Simulation summary

Compound	Symmetry	Case	Theory	WF [eV]
CoNiCuAl3(110)	No. 99	6.1 Å film	DFT (LDA)	4.88